DFT results

Calculations on CaCuGa5 (P4/mmm) with r²SCAN yield a width of the hyperbolic region of 0.00 eV and a mean imaginary dielectric constant ε₂ due to interband transitions at wavelengths of 800 to 2500 nm of 47. Calculations on La2Ir4Sn3Ge (P-4m2) with r²SCAN yield a width of the hyperbolic region of 0.00 eV and a mean imaginary dielectric constant ε₂ due to interband transitions at wavelengths of 800 to 2500 nm of 34.